DFT results

As2SiSr, (110) thin film, around 10 Å in thickness, indices relative to the ordered structure's axes, outermost As exchanged for P by PBEsol -> calculated min. direct gap 1.395 eV
AlB2-type MgB2 (space group P6/mmm), Bi substituting for Mg, 1 in 8 by r²SCAN-L -> electronic density of states near the Fermi level (within about 0.4 eV) 0.210 states/eV per atom
Au3Yb7 (space group P63mc), calcium atom occupying an ytterbium lattice site (site 1 of 3), 1/28 substitution by r²SCAN -> lattice constant a 10.15 Å, c 6.392 Å, mean distance between the dopant and its 3 nearest neighbours 2.968 Å, per-atom volume change ΔV/V_0 0.358 %
CdPbRb2 (space group Cmcm), neutral native rubidium interstitial, 32-atom host supercell, chemical potentials taken from the elemental phases by PBEsol (remark: doubtful) -> E_f 0.82 eV